O interstitial near where Al2O3 meets the (0001) face of GaN, 2.2 Å into the GaN from interface 1, the Ga face, (0001), of GaN against Al2O3, bonded to 4 Ga at charge +2, bonded to 3 Ga at charge -2
functional: r²SCAN
remark: one site in one model; includes a wider rearrangement of the stack; the defect moves or rebonds away from this site; its depth differs with its charge; the same calculation in HSE06 missed its lab check
(+2/+1) charge transition level above the VBM of GaN: 0.46 eV
(+1/0) charge transition level above the VBM of GaN: 1.39 eV